Crystal; Space group; Theory; Remark; Result; measured
NiPtZn6; Fmmm, orthorhombic; r²SCAN; -; "N_3d(EF) of Ni in states/(eV·Ni atom) 0.49; N_5d(EF) of Pt in states/(eV·Pt atom) 0.18; N_3d(EF) of Zn in states/(eV·Zn atom) 0.008"; -
AcRhPuO6; P312, trigonal; r²SCAN+U; -; "energy above the convex hull 114 meV/atom; calculated density 8.17 g/cm3"; -
TlMn2Se4; P2/m, monoclinic; r²SCAN+rVV10; -; "Tl 6s electron count per atom (filled states) 1.8; DOS-weighted average of E − EF over occupied Tl 6s states -5.18 eV; Tl 6p electron count per atom (filled states) 1.0; Mn 3d electron count per atom (filled states) 5.3; DOS-weighted average of E − EF over occupied Mn 3d states -3.65 eV; Se 4p electron count per atom (filled states) 4.6"; -
MnNb2Te6; C2/m, monoclinic; r²SCAN+rVV10; -; magnetic moment 0.00 μB per atom; -
Ni2Te3O7(SeO3); Pnma, orthorhombic; r²SCAN+U; -; "energy above the convex hull 0.0 meV/atom; calculated density 5.45 g/cm3; ΔHf (incl. SOC) -1.155 eV/atom"; -
Ag7Al3; Pm, monoclinic; r²SCAN; -; "distance between the nearest silver and aluminum atoms 2.79 angstrom; dNN(Ag–Ag) 2.80 angstrom"; -
VH2 (vanadium dihydride); I4/mmm, tetragonal; r²SCAN; -; "shear modulus 64.5 GPa; modulus of elasticity 165 GPa; Poisson's ratio 0.28; calculated density 4.44 g/cm3; bulk modulus of elasticity 123 GPa; AU 0.60"; VH2 (Fm-3m): density 4.51 g/cm³
C10H10N12O2Zn; P21/c; r²SCAN+rVV10; -; "distance between the nearest oxygen and hydrogen atoms 0.98 angstrom; distance between the nearest carbon and hydrogen atoms 1.08 angstrom; dNN(N–N) 1.31 angstrom; distance between the nearest carbon and nitrogen atoms 1.33 angstrom; distance between the nearest zinc and oxygen atoms 2.08 angstrom"; -
Fe3(PO4)4; P21/c, monoclinic; r²SCAN+U; -; average volume per atom 12.3 Å^3/atom; -
Rb2RhF6; P-3m1, trigonal; r²SCAN; -; "average Bader volume per Rb atom 23.9 Å^3; average Bader volume per Rh atom 10.4 Å^3; average Bader volume per F atom 14.4 Å^3"; -
NaGaBr4 (sodium tetrabromogallate); Pnma, orthorhombic; r²SCAN+rVV10; -; "shear modulus 5.3 GPa; modulus of elasticity 14.0 GPa; Poisson's ratio 0.31; calculated density 3.69 g/cm3; bulk modulus of elasticity 12.2 GPa; AU 1.1"; -
La2PdAg3; Pmm2, orthorhombic; r²SCAN; elastically unstable; "elastic stiffness C11 61.0 GPa; elastic stiffness C12 43.8 GPa; elastic stiffness C13 48.8 GPa; elastic stiffness C22 100 GPa; elastic stiffness C23 88.9 GPa; elastic stiffness C33 106 GPa"; -